Computed values

[LAK] Ag2In [P6_3/mmc]: DOS within ~0.2 eV of EF = 0.206 states/eV per atom
[vdW-DF-C09] Ge2S3Se [P3m1]: DOS within ~0.2 eV of EF = 0.146 states/eV per atom
[DFT (PBEsol)] TaMo2B6 [P6/mmm]: DOS within ~0.2 eV of EF = 0.482 states/eV per atom
[DFT (PBEsol)] Zr3In2Ga3 [P-6m2]: DOS within ~0.2 eV of EF = 0.586 states/eV per atom
[DFT (r2SCAN)] CaHgGeSb2 [P-6m2]: DOS within ~0.2 eV of EF = 0.557 states/eV per atom
[DFT (PBE)] TiTaAl6 [C2/m]: DOS within ~0.2 eV of EF = 0.310 states/eV per atom
[DFT (r2SCAN)] Sn3Ge5 [Pm], +1% biaxial strain in the (001) plane, other dimensions held: DOS within ~0.2 eV of EF = 0.089 states/eV per atom, strain energy per atom = 1.912 meV atom⁻¹, mean biaxial stress (tension positive) = 1.268 GPa
[DFT (r2SCAN)] Ca2GaPb [Amm2]: DOS within ~0.2 eV of EF = 0.275 states/eV per atom, average Fermi velocity = 4.973 10⁵ m/s
[DFT (PBE)] tungsten(IV) telluride, two-dimensional crystal, +1% uniaxial strain in its plane, at right angles to a shortest lattice vector: DOS within ~0.2 eV of EF = 0.170 states/eV per atom, strain energy per atom = 1.121 meV atom⁻¹, in-plane uniaxial stress (+ tensile, − compressive) = 1.052 N/m
[DFT (PBE)] A15 Mo3Pt [Pm-3n], +2% biaxial strain in the (111) plane, other dimensions held (remark: doubtful: the average over energy may be far from the value at the Fermi level itself, and can even change the other way): DOS within ~0.2 eV of EF = 1.127 states/eV per atom
[DFT (r2SCAN)] LuSi2 [P6/mmm], +0.5% biaxial strain in the (0001) plane: DOS within ~0.2 eV of EF = 0.537 states/eV per atom, average Fermi velocity = 7.336 10⁵ m/s, strain energy per atom = 0.532 meV atom⁻¹, mean biaxial stress (tension positive) = 1.102 GPa
[DFT (PBEsol)] Ru4Cu3Al3 [C2/m], +3% biaxial strain in the (001) plane, other dimensions held: DOS within ~0.2 eV of EF = 0.869 states/eV per atom, strain energy per atom = 27.56 meV atom⁻¹, mean biaxial stress (tension positive) = 10.71 GPa
[AM05] PdCoOS [R3m] (remark: doubtful): DOS within ~0.2 eV of EF = 0.453 states/eV per atom
[DFT (r2SCAN)] BaN2 [C2/c], -3.6% uniaxial strain along [100]: DOS within ~0.2 eV of EF = 0.488 states/eV per atom, strain energy per atom = 3.892 meV atom⁻¹, σ_uniaxial (tensile > 0) = -1.813 GPa
[DFT (LDA)] Cs3Sr [Pm-3m]: DOS within ~0.2 eV of EF = 1.335 states/eV per atom, average Fermi velocity = 2.893 10⁵ m/s, isotropic shear modulus μ (Hill approximation) = 1.82 GPa, E_VRH = 4.68 GPa, elastic stiffness constant C11 = 4.47 GPa, elastic stiffness constant C12 = 3.21 GPa
[DFT (PBE)] PtCuAl2 [P4/mmm]: DOS within ~0.2 eV of EF = 0.297 states/eV per atom, average Fermi velocity = 7.808 10⁵ m/s
[LAK] Nd2NiO4 [I4/mmm], -2% biaxial strain in the (110) plane (remark: doubtful: the cells may be in different spin or electronic states, so their differences needn't come from the stated change): DOS within ~0.2 eV of EF = 0.534 states/eV per atom, spin polarization near the Fermi level = 97.65 %
[DFT (PBE)] L10 NiCu [P4/mmm] (remark: doubtful): DOS within ~0.2 eV of EF = 1.194 states/eV per atom
[BLYP] ZnIn [Pmma] (remark: doubtful: it relaxed to a cell whose proportions differ from the given one's by over 8%): DOS within ~0.2 eV of EF = 0.402 states/eV per atom, average Fermi velocity = 10.58 10⁵ m/s
[AM05] Ni3In2Bi2 [C2/m], +4.5% biaxial strain in the (100) plane: DOS within ~0.2 eV of EF = 0.594 states/eV per atom
[DFT (PBEsol)] HfZrTi2N4 [Cmmm], +1.5% biaxial strain in the (001) plane: DOS within ~0.2 eV of EF = 0.436 states/eV per atom
[DFT (PBEsol)] YRu2Si2 [I4/mmm], at 8 GPa: DOS within ~0.2 eV of EF = 0.502 states/eV per atom
[PBE+rVV10L] Ru3Ge [Pm-3m]: DOS within ~0.2 eV of EF = 1.727 states/eV per atom, average Fermi velocity = 2.504 10⁵ m/s, spin polarization near the Fermi level = -4.98 %
[WC] Fe6CoNi [P4/mmm], on the lattice of Fe6PtNi: DOS within ~0.2 eV of EF = 0.872 states/eV per atom, spin polarization near the Fermi level = -46.55 %, highest spin magnetic moment among all atomic sites = 2.661 Bohr magnetons
[DFT (LDA)] Pt2Cu3Al5 [P4/mmm], +1.5% biaxial strain in the (001) plane, other dimensions held (remark: doubtful): DOS within ~0.2 eV of EF = 0.327 states/eV per atom
[DFT (LDA)] WTaSe2Te2 [P-6m2], +1.6% uniaxial strain along [1-100]: DOS within ~0.2 eV of EF = 0.549 states/eV per atom
[DFT (PBE)] Pd3IrPt2Ge3 [Pm], +3% biaxial strain in the (010) plane: DOS within ~0.2 eV of EF = 0.377 states/eV per atom
[DFT (r2SCAN)] iron palladium [Pm-3m] (remark: not the ground state): DOS within ~0.2 eV of EF = 1.054 states/eV per atom, average Fermi velocity = 3.335 10⁵ m/s, spin polarization near the Fermi level = -76.40 %, highest spin magnetic moment among all atomic sites = 3.304 Bohr magnetons [experiment: FePd (CuAuI type, P4/mmm): ordered moment 2.85 μB (for Fe)]
[rVV10] AlBNAs [P3m1] (remark: doubtful): DOS within ~0.2 eV of EF = 0.175 states/eV per atom
[LDA (VWN)] WCrP2Cl2 [P-6m2], at 0.5 GPa: DOS within ~0.2 eV of EF = 0.821 states/eV per atom
[PBEsol+SOC] YLuAsBi [R3m]: DOS within ~0.2 eV of EF = 0.212 states/eV per atom, average Fermi velocity = 6.143 10⁵ m/s
[DFT (PBEsol)] In2BAs3 [P3m1], +0.5% uniaxial strain along [0001]: DOS within ~0.2 eV of EF = 0.068 states/eV per atom, strain energy per atom = 0.206 meV atom⁻¹, σ_uniaxial (tensile > 0) = 0.666 GPa